Computed values

Crystal	Symmetry	System	Method	Remark	Result
ordered Sn0.25Ge0.75O2	C2	-	PBEsol	-	a-axis length 6.993 Å; unit-cell edge length b 7.000 Å; lattice constant c 7.533 Å
Co6BSn2	Fm-3m	(111) surface, 8.6 Å film	HSE06	doubtful: it includes the strain energy of another functional's geometry	specific surface energy -0.40 J m-2
SrRu2Ge2(101) surface	I4/mmm	11.9-Å-thick slab	r²SCAN	-	mean distance to the closest neighbouring atom 2.548 Å; separation of the film's two opposite outermost atomic planes 10.82 Å; minimum interatomic distance 2.326 Å
Ta3W4Mo2	P-3m1	-	SCAN+rVV10	doubtful: it includes the strain energy of another functional's geometry	formation energy per atom -0.08 eV per atom